Calculated properties

BiHo3K4Te8 [R-3m]
functional: r2SCAN+rVV10
ΔH_f: -1.42 eV atom⁻¹

Dy3CoGaS7 [P63]
functional: r²SCAN
average Dy Bader charge: 1.99 e
average Co Bader charge: 0.94 e
average Ga Bader charge: 1.32 e
average S Bader charge: -1.18 e

Ga2Mg [Cmmm]
functional: r²SCAN
volume-specific absorption cross-section σ_abs/V of a small sphere in H₂O (400–700 nm): 4.7 μm²/μm³
volume-specific absorption cross-section σ_abs/V of a small sphere in H₂O (700–1350 nm): 1.2 μm²/μm³

MnZnMg2O4 [I-42m]
functional: HSE
calculated smallest direct gap: 2.67 eV

W9C4 [R32]
functional: r²SCAN
unscreened plasma frequency: 3.00 eV
√⟨v_F²⟩: 3.38 ×10⁵ m/s
resistivity–mean free path product (ρλ): 19.7 ×10⁻¹⁶ Ω m²
smallest intraband plasma frequency: 2.96 eV
maximum plasma frequency: 3.02 eV
product of bulk resistivity and mean free path (ρ_0λ) along the optimal axis: 19.6 ×10⁻¹⁶ Ω m²

Cr3Na3SiS8 [R-3m]
functional: r²SCAN
maximum local spin magnetic moment μ_spin within a sphere: 2.74 μB

MnScN2 [C2/m]
functional: r²SCAN
maximum local spin magnetic moment μ_spin within a sphere: 3.19 μB

SnRuLa [C2/m]
functional: r²SCAN
V_zz at the La nucleus: 14.7 ×10²¹ V/m²
La quadrupolar asymmetry parameter η_Q: 0.32
magnitude of C_Q(La): 73.1 MHz
La NQR frequency ν_NQR (highest line): 15.5 MHz
V_zz at the Ru nucleus: 16.5 ×10²¹ V/m²
Ru quadrupolar asymmetry parameter η_Q: 0.53

Y8As3S4 [C2/m]
functional: r²SCAN
average interband contribution to Im(ε) in the 800–2500 nm range: 25

Au7La3Ge4 [C2/m]
functional: r²SCAN
calculated band gap: 0.00 eV

MnBaLiS3 [P21/m]
functional: r²SCAN
ΔH_f: -1.57 eV atom⁻¹

PtErGe [Pnma]
functional: r²SCAN
unscreened Drude plasma energy: 4.21 eV
minimum Drude plasma frequency over polarization directions: 3.71 eV
energy of the lowest-lying plasmon: 16.42 eV
fraction of incident sunlight absorbed by an opaque specimen: 49 %
T_vis of a 10 nm film: 34 %
hyperbolic bandwidth: 0.00 eV

In11Ni6Pr5 [Cmmm]
functional: r²SCAN
elastic constant C11: 134 GPa
elastic constant C12: 52.6 GPa
elastic constant C13: 57.8 GPa
elastic constant C22: 137 GPa
elastic constant C23: 57.7 GPa
elastic constant C33: 143 GPa

CsMgGaF6 [Imma]
functional: r²SCAN
d_NN(Ga–F): 1.87 Å
d_NN(Mg–F): 1.94 Å
d_NN(Cs–F): 3.05 Å

Pd2ScSi [Cmcm]
functional: r²SCAN
V_zz at the Sc nucleus: -1.29 ×10²¹ V/m²
Sc quadrupolar asymmetry parameter η_Q: 0.40
magnitude of C_Q(Sc): 6.84 MHz
Sc NQR frequency ν_NQR (highest line): 1.44 MHz
V_zz at the Pd nucleus: 5.99 ×10²¹ V/m²
Pd quadrupolar asymmetry parameter η_Q: 0.40

Ga4RhGd2Ge2 [I4/mmm]
functional: r²SCAN
volume per atom: 19.5 Å³/atom